Task: estimate the PBEsol result for the Al-terminated θ-CuAl2(110) / 4 atomic planes of bcc Mo(110) / Al-terminated θ-CuAl2(110) junction (layers named in order from the bottom, domain matching 5:15:5 in surface cells, strain within 3.6%, close-packed rows offset in azimuth by 2° then 2° relative to the preceding layer) (remark: the same calculation in r2SCAN missed its lab check; an idealized interface).
Answer: work of adhesion (W$_{adh}$) of the upper CuAl$_2$ to the Mo interlayer 3.27 J/m²

Q: What does B3LYP-D4/C-PCM with no outer waters give for [CeCl(H₂O)₇]³⁺ in aqueous solution (SAP geometry, singlet spin state)?
A: The Ce-Cl distance is 2.592 Å, the shortest Ce–O(water) distance is 2.421 Å and the greatest cerium–oxygen bond length to an aqua ligand is 2.461 Å.

Task: estimate the rev-vdW-DF2 result for CH$_2$* + O* -> CH* + OH* on Mo (110) (remark: this method missed its lab check).
Answer: E$_{act}$ vs. separately adsorbed reactants 1.12 eV

Q: What does harmonic transition-state theory on optB88-vdW//rev-vdW-DF2 give for bond cleavage in adsorbed MoCl$_2$ yielding MoCl* + Cl* on the Mo/Si termination of tetragonal MoSi$_2$(110) (remark: the same calculation in rev-vdW-DF2 missed its lab check on barriers)?
A: The log10 k$_{fwd}$ (s⁻¹) at 200 °C is 4.5, the log10 k$_{fwd}$ (s⁻¹) at 300 °C is 5.9, the log10 k$_{fwd}$ (s⁻¹) at 400 °C is 7.0 and the base-10 logarithm of the per-site reverse rate constant in s⁻¹ at 300 °C and unit coverages is 10.0.